DFT results

Compound	Space group	System	Method	Calculated band gap [eV]
BiCuO3	-	thin film exposing the (001) face, about 13 Å thick (on the ordered crystal's own axes), with Sb for the outermost Bi	DFT-HSE06	1.7
Co2La2Mg	C2/m, No. 12	-	TM	0.0